β-Si3N4 (P63/m), P–C complex (P_Si–C_N), charge +1, spin 1/2, on the N site with 3 Si at a mean 1.73 Å, about Cs symmetry, nucleus: N with 1 P at 1.66 Å and 2 Si at 1.78 Å, 2.77 Å from the atom with the most spin, mean of 2 alike by HSE06 hybrid DFT -> net p spin on the atom (in its PAW sphere) 0.013 electrons
alpha-Al2O3 (R-3c), H–Mg complex (H_i–Mg_Al), charge +2, spin 1, about C1 symmetry, nucleus: O with 3 Al at 1.90 to 1.99 Å, with the most spin by HSE06 hybrid DFT -> net p spin on the atom (in its PAW sphere) 0.654 electrons
orthorhombic Si2N2O (Cmc21), vacancy–B complex (Va_N–B_Si), charge -1, spin 1/2, about C1 symmetry, nucleus: O with 1 B at 1.42 Å and 1 Si at 1.62 Å, 1.42 Å from the atom with the most spin by HSE06 hybrid DFT (remark: this charge is never the stable one) -> net p spin on the atom (in its PAW sphere) 0.017 electrons
monoclinic ZrO2 (P21/c), H–C complex (H_i–C_O), charge 0, spin 1/2, on the O site with 3 Zr at a mean 2.09 Å, about C1 symmetry, nucleus: O with 3 Zr at 2.06 to 2.16 Å, 2.9 Å from the atom with the most spin by HSE06 hybrid DFT (remark: this charge is never the stable one) -> net p spin on the atom (in its PAW sphere) 0.021 electrons
α-quartz SiO2 (P3221), vacancy of Si next to interstitial H, charge -2, spin 1/2, about C1 symmetry, nucleus: O with 2 Si at 1.60 to 1.81 Å, part of the defect, 2.49 Å from the atom with the most spin by HSE06 hybrid DFT -> net p spin on the atom (in its PAW sphere) 0.024 electrons
monoclinic HfO2 (P21/c), oxygen divacancy (Va_O–Va_O), charge -1, spin 1/2, on the O site with 4 Hf at a mean 2.20 Å and the O site with 4 Hf at a mean 2.20 Å, about Ci symmetry, nucleus: O with 3 Hf at 2.03 to 2.11 Å, 3.6 Å from the atom with the most spin, mean of 2 alike by HSE06 hybrid DFT -> net p spin on the atom (in its PAW sphere) 0.007 electrons
monoclinic InGaZnO4 (P2/m), Zn–Sn complex (Zn_Ga–Sn_In), Ga and Zn ordered in rows, charge +1, spin 1/2, on the In site with 6 O at a mean 2.19 Å, about Cs symmetry, nucleus: O with 1 Ga at 1.94 Å and 2 Zn at 2.06 to 2.07 Å, with the most spin by HSE06 hybrid DFT -> net p spin on the atom (in its PAW sphere) 0.649 electrons